Computed values

* amorphous InGaZnO4, O atom (bonded to 1 In, 1 Ga and 1 Zn; 2.58 Å from the defect) at an O vacancy (charge +2; the missing O was bonded to 1 Ga and 2 Zn; nearest metals Zn at 1.9 Å, Ga at 2.1 Å, Zn at 2.6 Å, Zn at 2.8 Å and Zn at 3.3 Å): HSE06 on r2SCAN geometries (remark: such values missed their lab check; a learned potential made the glass) oxygen-17 quadrupolar coupling C_Q 4.58 MHz